Task: estimate the r2SCAN+rVV10//rev-vdW-DF2 result for the reaction SiH3CH3* → CH3* + SiH3* on Ru/Si-terminated CsCl-type RuSi(110) precovered with 7.2 Cl per nm² (0.97 nm² cell) (remark: the same calculation in rev-vdW-DF2 missed its lab check on clean surfaces' barriers; the barrier may be too high, as the path starts above the reactants' lowest state; the surface itself rearranges; the layer rearranges into a higher form than its reference, and a lower one may exist).
Answer: energy of the activated complex relative to the reactant in the gas phase 0.55 eV and transition-state energy relative to that on the clean surface, both referenced to the gas phase 0.96 eV

Q: What does rev-vdW-DF2 give for the surface reaction CH3OH_ads → CH3O_ads + H_ads on Mo(110) with 10.7 × 10¹⁴ cm⁻² of preadsorbed O (1.12 nm² cell) (remark: this method missed its lab check on clean surfaces' barriers; the layer has a lower arrangement that the search missed; any barrier to entering the layer is left out)?
A: The energy of the activated complex relative to the reactant in the gas phase is -0.38 eV.

Task: estimate the rev-vdW-DF2 result for the reaction Ru(acac)2(CO)2* → Ru(CH3C(O)CHC(CH2)O)(acac)(CO)2* + H* on Ru(10-15) precovered with 8.9 H per nm² (1.69 nm² cell, acac: acetylacetonate) (remark: this method missed its lab check on clean surfaces' barriers; any barrier to entering the layer is left out).
Answer: energy of the activated complex relative to the reactant in the gas phase -1.95 eV

Q: What does optB88-vdW//rev-vdW-DF2 give for the reaction SiHCl3* → SiHCl2* + Cl* on Ni/Si-terminated NiSi(111) precovered with 7.8 Ni per nm² (1.16 nm² cell) (remark: the same calculation in rev-vdW-DF2 missed its lab check on clean surfaces' barriers; only an estimate, as no saddle converged)?
A: The energy of the activated complex relative to the reactant in the gas phase is -1.39 eV.

Task: estimate the optB88-vdW//rev-vdW-DF2 result for loss of SiH3 from adsorbed Si3H8, giving SiH3SiH2* and SiH3*, on Si-terminated NbSi2(10-12) already carrying 7.8 CH3 per nm² (1.53 nm² cell) (remark: the same calculation in rev-vdW-DF2 missed its lab check on clean surfaces' barriers; the saddle has no imaginary mode on a rigid slab; the surface itself rearranges; the layer rearranges into a higher form than its reference, and a lower one may exist; may include a further rebuilding of the surface; further bonds break past the saddle).
Answer: energy of the activated complex relative to the reactant in the gas phase 0.83 eV

Q: What does RPBE//rev-vdW-DF2 give for the reaction Ir(MeCp)(cod)* → Ir(MeCp)* + cod* on Ir(211) precovered with 7.7 NH per nm² (1.82 nm² cell, cod: 1,5-cyclooctadiene) (remark: DFT didn't follow the whole path)?
A: The energy of the activated complex relative to the reactant in the gas phase is 2.59 eV.

Q: What does r2SCAN+rVV10//rev-vdW-DF2 give for the reaction SiH3N(CH3)2* → SiH2N(CH3)2* + H* on Si-terminated Mo3Si(110) precovered with 3.7 N(CH3)2 per nm² (1.35 nm² cell) (remark: the same calculation in rev-vdW-DF2 missed its lab check on clean surfaces' barriers; the layer rearranges into a higher form than its reference, and a lower one may exist; the search may have missed a lower arrangement of the layer; any barrier to entering the layer is left out)?
A: The energy of the activated complex relative to the reactant in the gas phase is -1.31 eV.

Q: What does r2SCAN+rVV10//rev-vdW-DF2 give for decomposition of SiH3CH3* to CH3* + SiH3* on C54-structured TiSi2(111) with Si termination and a precoverage of 8.8 Br/nm² (1.36 nm² cell) (remark: the same calculation in rev-vdW-DF2 missed its lab check on clean surfaces' barriers; the layer has a lower arrangement that the search missed; the surface itself rearranges; the search may have missed a lower arrangement of the layer; may include a further rebuilding of the surface; the layer is metastable; only an estimate, as no saddle converged)?
A: The energy of the activated complex relative to the reactant in the gas phase is 2.11 eV.

Q: What does rev-vdW-DF2 give for the reaction Ru(dmbd)(CO)3* → Ru(dmbd)(CO)2* + CO* on Al-terminated RuAl(100) precovered with 1.2 dmbd per nm² (1.61 nm² cell, dmbd: 2,3-dimethylbutadiene) (remark: this method missed its lab check on clean surfaces' barriers; the barrier may be far too high, as the path may not begin at the reactant's lowest pose; the saddle has no imaginary mode on a rigid slab; any barrier to entering the layer is left out)?
A: The energy of the activated complex relative to the reactant in the gas phase is -0.39 eV.

Q: What does RPBE//rev-vdW-DF2 give for the reaction AlH(CH3)2* → Al(CH3)2* + H* on Al-terminated γ-TiAl(110) precovered with 17.5 F per nm² (1.37 nm² cell) (remark: the layer has a lower arrangement that the search missed; the barrier may be too high, as the path starts above the reactants' lowest state; the surface itself rearranges; the layer rearranges into a higher form than its reference, and a lower one may exist; the search may have missed a lower arrangement of the layer; may include a further rebuilding of the surface; any barrier to entering the layer is left out)?
A: The energy of the activated complex relative to the reactant in the gas phase is 0.91 eV.

Task: estimate the optB88-vdW//rev-vdW-DF2 result for the reaction RhCp(CO)2* → Rh(CO)2* + (Cp)* on Rh(211) precovered with 1.7 (Cp) per nm² (1.78 nm² cell) (remark: the same calculation in rev-vdW-DF2 missed its lab check on clean surfaces' barriers; the layer rearranges into a higher form than its reference, and a lower one may exist; the search may have missed a lower arrangement of the layer).
Answer: energy of the activated complex relative to the reactant in the gas phase -3.57 eV

Task: estimate the r2SCAN+rVV10//rev-vdW-DF2 result for the reaction Al(CH3CH(CH2)CH3)3* → Al(CH3CH(CH2)CH3)2* + CH3CH(CH2)CH3* on Al/Cu-terminated η2-CuAl(001) (axes b < c < a) (remark: the same calculation in rev-vdW-DF2 missed its lab check).
Answer: energy of the activated complex relative to the reactant in the gas phase -1.46 eV

Task: estimate the RPBE//rev-vdW-DF2 result for the reaction Ni(CH2CHCH2)(Cp)* → Ni(CH2CHCH2)* + (Cp)* on Ni-terminated δ-Ni2Si(100) (axes b < a < c) precovered with 13.4 Si per nm² (1.05 nm² cell) (remark: DFT didn't follow the whole path).
Answer: energy of the activated complex relative to the reactant in the gas phase -0.42 eV

Q: What does optB88-vdW//rev-vdW-DF2 give for the reaction Cu(Me-amd)* → Cu(CH3NC(CH3)NCH2)* + H* on Al-terminated θ-CuAl2(001) precovered with 21.9 Cu per nm² (1.46 nm² cell, Me-amd: N,N'-dimethylacetamidinate) (remark: the same calculation in rev-vdW-DF2 missed its lab check on clean surfaces' barriers; the layer has a lower arrangement that the search missed; the surface itself rearranges; counts from the reactant's rearranged layer; the top may be too high, as its layer is in a higher form than the reactant's; the layer is metastable)?
A: The energy of the activated complex relative to the reactant in the gas phase is -2.97 eV.

Task: estimate the RPBE//rev-vdW-DF2 result for ScBr3(ad) → ScBr2(ad) + Br(ad) on Al/Sc-terminated Al3Sc(111) precovered with CH3 at 8.6 × 10¹⁴ cm⁻² (1.16 nm² cell) (remark: the barrier may be too high, as the path starts above the reactants' lowest state; the saddle has no imaginary mode on a rigid slab).
Answer: energy of the activated complex relative to the reactant in the gas phase 1.90 eV

Task: estimate the rev-vdW-DF2 result for the dissociation of adsorbed H2O into adsorbed OH and H on O-covered, Si-terminated tetragonal WSi2(112) (14.5 O nm⁻²) (1.24 nm² cell) (remark: this method missed its lab check on clean surfaces' barriers; the layer has a lower arrangement that the search missed; the surface itself rearranges; the layer rearranges into a higher form than its reference, and a lower one may exist; may include a further rebuilding of the surface; any barrier to entering the layer is left out; only an estimate, as no saddle converged).
Answer: energy of the activated complex relative to the reactant in the gas phase 0.14 eV

Q: What does RPBE//rev-vdW-DF2 give for cleavage of SiHCl3* into SiCl3* + H* on a TaSi2(10-12) slab terminated by Si and pre-covered by 7.9 CH3O per nm² (1.53 nm² cell) (remark: the layer has a lower arrangement that the search missed; the surface itself rearranges; counts from the reactant's rearranged layer; the search may have missed a lower arrangement of the layer; may include a further rebuilding of the surface; the barrier may be too low, as DFT didn't follow the whole path)?
A: The energy of the activated complex relative to the reactant in the gas phase is 1.26 eV.

Task: estimate the r2SCAN+rVV10//rev-vdW-DF2 result for the elementary step Al(CH3)2Cl* → Al(CH3)Cl* + CH3* on CoAl(110) (Al/Co termination) precovered with 6.6 CH3 per nm² (0.91 nm² cell) (remark: the same calculation in rev-vdW-DF2 missed its lab check on clean surfaces' barriers; the barrier may be too high, as the path starts above the reactants' lowest state; the saddle has no imaginary mode on a rigid slab; the energy of spin polarization is rev-vdW-DF2's; the slab's lower magnetic state isn't used).
Answer: energy of the activated complex relative to the reactant in the gas phase 0.09 eV and transition-state energy relative to that on the clean surface, both referenced to the gas phase 1.72 eV